Computed values

When the bimolecular gas-phase addition step H2 + MoO2Cl2 → Mo(OH)2Cl2 is calculated with r2SCAN-D4//ωB97X-D3(BJ) (remark: not checked against measurements), the enthalpy of reaction at 298 K is 56.9 kJ/mol.

We ran r2SCAN-D4//PBE0-D3(BJ) on the gas-phase reaction WOCl4 → WCl4 + O (remark: not checked against measurements) and found that its reaction enthalpy at 298 K is 610.4 kJ/mol.

When the gas-phase ligand exchange Ir(acac)(CO)2 + AlCl3 → IrCl(CO)2 + Al(acac)Cl2 (acac: acetylacetonate) is calculated with ωB97M-V//ωB97X-D3(BJ) (remark: not checked against measurements), the enthalpy of reaction at 298 K is -49.3 kJ/mol, the ΔG_rxn (100 °C, 1 bar) is -58.4 kJ/mol, the ΔG_rxn (200 °C, 1 bar) is -60.7 kJ/mol, the ΔG_rxn (300 °C, 1 bar) is -62.9 kJ/mol and the ΔG_rxn (400 °C, 1 bar) is -65.0 kJ/mol.

We ran r2SCAN-D4//PBE0-D3(BJ) on the gas-phase reaction Ge(hmds)2 + HF → GeF(hmds) + SiMe3(NHSiMe3) (hmds: bis(trimethylsilyl)amido) (remark: not checked against measurements) and found that its reaction enthalpy at 298 K is -93.8 kJ/mol.